rhombohedral IrGa2O5 (No. 166) by r²SCAN → volume per atom 13 Å³ per atom
KCu2As (I41/amd) by r2SCAN+rVV10 → volume per atom 25 Å³ per atom
cubic Nb2MgN4 (No. 227) by r²SCAN → volume per atom 12 Å³ per atom
ScNiCuGa (F-43m) by r²SCAN → volume per atom 14 Å³ per atom